First-principles data

crystal  symmetry  case  functional  remark  net magnetic moment μ [μB per atom]  experimental value
Fe3GaZn2  P6/mmm, No. 191  lattice fixed to that of Fe3GaSn2  HSE12  -  0.00  -
TiSTe  P-6m2  at 6 GPa  r2SCAN+D3(BJ)  -  0.04  -
Sr2MnSO6  Fm-3m, No. 225  -  r2SCAN meta-GGA  not the ground state  0.50  -
CrFe2ZnN  P4/mmm, No. 123  -  r2SCAN+SOC  -  1.17  -
ZrMnZn4  F-43m, No. 216  -  HSE06 hybrid DFT  -  0.22  -
1T-VTe2  P-3m1, No. 164  +6.75% [1-100]/[11-20] shear strain  HSE06+D3(BJ)  -  0.42  -
CsCl-type TiCo  -  -  DFT-LDA  -  0.00  -
Ti3Rh  Fm-3m, No. 225  -  r2SCAN meta-GGA  not the ground state; doubtful: the cells may be in different spin or electronic states, so their differences needn't come from the stated change  0.72  -
Mn2Fe2PdCo  P2/m, No. 10  -  DFT (PBEsol)  doubtful  0.08  -
Mg4Mn4Si3Ge  I4mm, No. 107  under uniaxial strain of +1.5% in the [110] direction, other dimensions fixed  r2SCAN meta-GGA  not the ground state; doubtful: the cells may be in different spin or electronic states, so their differences needn't come from the stated change  0.94  -
CrB-type YCo  -  -  optB86b-vdW  -  0.28  YCo (amorphous): saturation moment per atom = 0.3 μB (film, 4.2 K)
HfV4Se10  P-3m1, No. 164  -  HSE06 hybrid DFT  -  0.27  -
FeN2  Pnnm, No. 58  -  DFT (PBEsol)  -  0.02  -
hexagonal Mn3Ge  P63/mmc, No. 194  (11-20) biaxial strain, ε = +2.4%  DFT (PBEsol)  -  1.14  unstrained Mn3Ge (D0_22, I4/mmm): saturation moment per atom = 0.23 μB (298 K, composition Mn3.4Ge)
Ca4Pt2FeNiN2  I4/mmm, No. 139  (001) biaxial strain, ε = +0.8%  DFT (PBEsol)  -  0.13  -
orthorhombic CuGeO3  Pmma  -  r2SCAN meta-GGA  not the ground state  0.20  -